First-principles data

NbIr (P4/mmm) / vdW-DF-cx / bulk elastic modulus: 281 GPa; vs observed: bulk modulus 301 GPa (CuAu type)